Simulation summary

TiPdSi (No. 187) was studied in PBEsol, where its B_0 equals 176 GPa. KNa2Bi (No. 225) was studied in PBEsol+D3(BJ), where its B_0 equals 21 GPa.